wurtzite AlN with Be on 16.7% of the cation sites and Sn on 16.7% of the cation sites, stress-free, one quasi-random Al32Be8Sn8N48 cell, single domain; r2SCAN+rVV10 (remark: not checked against measurements); 33 component of the piezoelectric stress tensor e 1.42 C m⁻²; 31 component of the piezoelectric stress tensor e -0.56 C m⁻²; 15 component of the piezoelectric stress tensor e -0.28 C m⁻²; effective e31 of a clamped film -0.99 C m⁻²
wurtzite AlN co-doped with Ga (8.33% of cation sites) and La (8.33% of cation sites), stress-free, Al40Ga4La4N48 SQS supercell, one configuration, monodomain; hybrid DFT (HSE06) (remark: not checked against measurements); 33 component of the piezoelectric stress tensor e 1.49 C m⁻²; 31 component of the piezoelectric stress tensor e -0.54 C m⁻²; 15 component of the piezoelectric stress tensor e -0.47 C m⁻²; effective e31 of a clamped film -1.03 C m⁻²